Calculated properties

| Formula | Space group | Theory | ρ [g/cm³] | E_compound − E_competing phases [meV atom⁻¹] | E_coh [eV per atom] | DOS at E_F [per eV per atom] |
|---|---|---|---|---|---|---|
| Ag8WSb7Te16 | R-3m | r2SCAN meta-GGA | 7.31 | 72 | 2.70 | 0.17 |
| Nb15AlC16 | Im-3m | r2SCAN meta-GGA | 7.50 | 36 | 7.51 | 0.36 |